DFT results

TaZrC2 [R-3m, No. 166]
functional: r2SCAN meta-GGA
density: 10.26 g/cm³
energy above competing phases: -18 meV/atom
cohesive energy: 8.12 eV/atom
states at Fermi level: 0.27 per eV per atom